[r2SCAN ΔSCF on r2SCAN+rVV10 geometries] bare RuAl(110), surface Ru atom (bonded to 6 Al and 4 Ru, and to F of the adsorbate; 0.1 Å above the adsorbate-free surface's top heavy atom; one of 3 alike) beside reacted WF6 (split into F4W (on Al and Ru) and 2 × F (on Al and Ru)), coverage 1.00 per nm² (remark: its lab check passed, but had no case like this; its calibration, in a metal, may not carry over; other products may be lower): Ru 3d5/2 XPS peak position on a Fermi-referenced binding-energy scale calibrated with one measured line = 278.63 eV
[r2SCAN ΔSCF on r2SCAN+rVV10 geometries] pristine Ru(0001), surface Ru atom (bonded to 9 Ru, and to 2 C and Cr of the adsorbate; 0.1 Å above the adsorbate-free surface's top heavy atom; one of 2 alike) beside reacted Cr(CO)6 (split into C4CrO4 (on Ru) and 2 × CO (on Ru)), at a coverage of 0.99/nm² (remark: its lab check passed, but had no case like this; other products may be lower): Ru 3d5/2 XPS peak position on a Fermi-referenced binding-energy scale calibrated with one measured line = 279.71 eV, Ru 3d5/2 BE shift from the substrate signal = -0.29 eV, Ru 3d5/2 CLS in the initial-state approximation, relative to the substrate peak = -0.33 eV, core-hole screening contribution to the Ru 3d5/2 BE shift relative to the substrate signal = 0.04 eV